DFT results

With optB88-vdW, we obtain for Al<sub>2</sub>PBi (R-3m) (+2.4% biaxial strain in the (0001) plane) an electronic DOS g(E<sub>F</sub>) of 0.417 states/eV per atom and an average Fermi velocity of 9.133 10⁵ m/s.
With DFT (PBE), we obtain for Li10Ca3Fe2 (P63/mmc) a formation energy of 0.17 eV/atom.
With rev-vdW-DF2, we obtain for PbSnSSe (Pm) (-2.25% uniaxial strain along [010]) an atomic volume of 26.7 Å^3/atom.
With optB86b-vdW, we obtain for Sn2S3Se (P3m1) a density of states N(E) averaged over approximately E<sub>F</sub> ± 0.2 eV of 0.368 states/eV per atom.